Calculations on ZrB$_{2}$ in P6/mmm (AlB$_{2}$-type, (11$\bar{2}$2)[11$\bar{2}$$\bar{3}$] shear, other stress components relaxed) with r²SCAN yield a bond length d of the most stretched B–B pair at a shear strain of 17.5% of 1.976 Å.